Computed values

crystal, space group, case, method, remark, relative total energy (Amm2 phase taken as zero) [meV/atom]
NaLaZr2O6, Cm, -, DFT-PBE, doubtful: it includes the strain energy of another functional's geometry, 0.20
ordered GeS0.5Se0.5, P4/mmm, -, DFT (LDA), doubtful: it includes the strain energy of another functional's geometry, -15.33
BaSrZr2O6, Cmmm, -, DFT-PBEsol, -, -4.58
ordered PbS0.5Se0.5, R-3m, -, PET-MAD-S 1.6 (machine-learned potential), doubtful: it includes the strain energy of another functional's geometry, -42.62
Sr2HfTiO6, Amm2, started as Cm, DFT-r2SCAN, -, 0.00
Sr2ZrTiO6, I4/m, -, MACE-MPA-0 (machine-learned potential), -, -18.66
Sr2ZrHfO6, I4/m, -, PW91, doubtful: it includes the strain energy of another functional's geometry, -29.47
cubic BaTiO3, -, -, DFT (LDA), doubtful: it includes the strain energy of another functional's geometry, -8.12